Simulation summary

tetradymite-type Bi2Te2Se [R-3m], +1.5% [1-100] uniaxial strain / rVV10 / E(ε) − E(0): 1.180 meV atom⁻¹ / uniaxial stress (tension positive): 0.738 GPa
PtPdSe4 [P2_1/c], under biaxial strain of +3% in the (001) plane / rVV10 / E(ε) − E(0): 14.21 meV atom⁻¹ / average in-plane stress (tensile positive): 2.998 GPa
FeCoNi2 [P4/mmm], -1% biaxial strain in the (001) plane / MACE-MPA-0 (machine-learned potential) / E(ε) − E(0): 2.266 meV atom⁻¹ / average in-plane stress (tensile positive): -3.326 GPa
Ag2ZnGeTe4 [I-4], +2.4% shear strain between [100] and [001] / r2SCAN meta-GGA / E(ε) − E(0): 1.279 meV atom⁻¹ / shear stress component: 0.565 GPa
InAl3Sb2As2 [Cm], under biaxial strain of -0.8% in the (010) plane / r2SCAN+D4 / E(ε) − E(0): 1.380 meV atom⁻¹ / average in-plane stress (tensile positive): -1.026 GPa
B20 CoSi, +2.4% axial strain along [110] at fixed cross-section / HSE12s / E(ε) − E(0): 7.061 meV atom⁻¹ / uniaxial stress (tension positive): 9.235 GPa
BaS2 [Immm], under biaxial strain of +1.2% in the (010) plane / r2SCAN meta-GGA / E(ε) − E(0): 1.520 meV atom⁻¹ / average in-plane stress (tensile positive): 0.722 GPa
CaMn2P2 [P-3m1], +1.5% [0001] uniaxial strain / HSE06 hybrid DFT (remark: doubtful) / E(ε) − E(0): 1.352 meV atom⁻¹ / uniaxial stress (tension positive): 1.396 GPa
beta-PbO2 [P4_2/mnm], under biaxial strain of +0.5% in the (110) plane / B3LYP / E(ε) − E(0): 0.793 meV atom⁻¹ / average in-plane stress (tensile positive): 1.246 GPa
fluorite-type NiSi2, under biaxial strain of +3.6% in the (111) plane / GFN1-xTB (tight binding) / E(ε) − E(0): 13.52 meV atom⁻¹ / average in-plane stress (tensile positive): 3.722 GPa
Ag3VTe4 [P-43m], under biaxial strain of -1% in the (110) plane / PET-OMat-S (machine-learned potential) / E(ε) − E(0): 0.839 meV atom⁻¹ / average in-plane stress (tensile positive): -0.346 GPa
Rb2Ca2SbBi [P4mm], -1.5% [100] uniaxial strain / DFT (PBEsol) / E(ε) − E(0): 0.898 meV atom⁻¹ / uniaxial stress (tension positive): -0.471 GPa
two-layer pseudowollastonite (CaSiO3) [C2/c], +1.2% [001] uniaxial strain / DFT (PBEsol) / E(ε) − E(0): 0.672 meV atom⁻¹ / uniaxial stress (tension positive): 1.380 GPa
c-Zr3N4 [I-43d], under biaxial strain of -0.5% in the (110) plane / PET-OMat-S (machine-learned potential) / E(ε) − E(0): 0.704 meV atom⁻¹ / average in-plane stress (tensile positive): -1.990 GPa
Si3GeC6 [Cm], (100) plane strained biaxially by +1.5%, remaining dimensions unchanged / OFR2 / E(ε) − E(0): 6.523 meV atom⁻¹ / average in-plane stress (tensile positive): 7.206 GPa
RbK3Na4S4 [I4mm], under +1.8% shear between [100] and [001] / DFT (PBEsol) / E(ε) − E(0): 0.319 meV atom⁻¹ / shear stress component: 0.220 GPa
ScGaAl2N4 [R3m], +2.25% biaxial strain in the (0001) plane / DFT-LDA / E(ε) − E(0): 13.83 meV atom⁻¹ / average in-plane stress (tensile positive): 8.512 GPa
MoSi2-type Au2Al, +1.6% [110] uniaxial strain / EAM (force field) / E(ε) − E(0): 1.228 meV atom⁻¹ / uniaxial stress (tension positive): 1.452 GPa
LiZnP [F-43m], -3% biaxial strain in the (111) plane / r2SCAN meta-GGA / E(ε) − E(0): 16.78 meV atom⁻¹ / average in-plane stress (tensile positive): -5.782 GPa
Al5P2AsSb2 [R3m], under biaxial strain of -3% in the (0001) plane / r2SCAN meta-GGA / E(ε) − E(0): 22.31 meV atom⁻¹ / average in-plane stress (tensile positive): -5.103 GPa
SnGeSTe [Pm], +0.5% biaxial strain in the (100) plane / rev-vdW-DF2 / E(ε) − E(0): 0.253 meV atom⁻¹ / average in-plane stress (tensile positive): 0.260 GPa
zinc blende InP, under biaxial strain of +2% in the (110) plane / CHGNet 0.3.0 (machine-learned potential) / E(ε) − E(0): 3.364 meV atom⁻¹ / average in-plane stress (tensile positive): 1.009 GPa
WMo3Se4Te4 [P3m1], under +1.12% shear between [1-100] and [11-20] / rVV10 / E(ε) − E(0): 0.492 meV atom⁻¹ / shear stress component: 0.590 GPa
BaCdOSe [P6_3mc], under biaxial strain of +0.75% in the (0001) plane / DFT-LDA / E(ε) − E(0): 0.877 meV atom⁻¹ / average in-plane stress (tensile positive): 0.789 GPa
Ga2AlP3 [I-4m2], under biaxial strain of +1.5% in the (001) plane / GFN1-xTB (tight binding) / E(ε) − E(0): 3.109 meV atom⁻¹ / average in-plane stress (tensile positive): 1.495 GPa
Pt2IBr3 [P1], (001) plane strained biaxially by -3%, remaining dimensions unchanged / PET-MAD-S 1.6 (machine-learned potential) / E(ε) − E(0): 4.751 meV atom⁻¹ / average in-plane stress (tensile positive): -0.923 GPa
Cu2NiSiO4 [P2/m], -1.6% [001] uniaxial strain / MACE-MPA-0 (machine-learned potential) / E(ε) − E(0): 2.384 meV atom⁻¹ / uniaxial stress (tension positive): -4.539 GPa
Hg5Se2Te3 [R3m], +1.5% [1-100] uniaxial strain / DFT (PBEsol) / E(ε) − E(0): 0.736 meV atom⁻¹ / uniaxial stress (tension positive): 0.544 GPa
wurtzite BeO [P6_3mc], -0.75% [0001] uniaxial strain / DFT (PBEsol) / E(ε) − E(0): 0.599 meV atom⁻¹ / uniaxial stress (tension positive): -3.368 GPa
ZrTiPd [P4/nmm], under biaxial strain of -1.6% in the (001) plane / EAM (force field) (remark: doubtful: it relaxed to a cell whose proportions differ from the given one's by over 8%) / E(ε) − E(0): 0.975 meV atom⁻¹ / average in-plane stress (tensile positive): -0.476 GPa
Ba4SrO5 [I4/m], under +2.25% shear between [110] and [001] / r2SCAN meta-GGA / E(ε) − E(0): 1.194 meV atom⁻¹ / shear stress component: 0.831 GPa
K3GeSe3 [C2/m], under biaxial strain of -3.6% in the (010) plane / DFT-LDA / E(ε) − E(0): 13.32 meV atom⁻¹ / average in-plane stress (tensile positive): -2.184 GPa